| Compound | Case | Method | Remark | Result |
|---|---|---|---|---|
| Ru(cyclo[CH2CHCHCHCHCH])(CO)3 on Ru(10-15) | - | rev-vdW-DF2 | - | net Bader charge on the adsorbate -1.45 e; work function change on adsorption (one adsorbate per 1.69 nm²) -0.08 eV; highest harmonic wavenumber of the adsorbate 3030 cm-1 |
| SiH2(NEt2)2 adsorbed on bare Si(100), with buckled dimers (p(2×2)) | not dissociated, surface concentration 0.42E14 cm-2 | r²SCAN+rVV10 | partly dissociated, with a bond stretched by over 18%; at best metastable, as a reacted form is lower in r2SCAN+rVV10 | net Bader charge on the adsorbate -0.88 e; vacuum level shift on adsorption -0.80 eV |